DFT results

Within HSE06, Ba₄Bi₂O [I4mm, tetragonal] is found to have a calculated E_g^dir of 1.123 eV.

Within HSE06, KRb2F3 [I4/mmm] is found to have a calculated E_g^dir of 5.078 eV.